First-principles data

r2SCAN meta-GGA predicts that Co4PtNi15 in P4/mmm, No. 123 has a compression modulus of 218 GPa.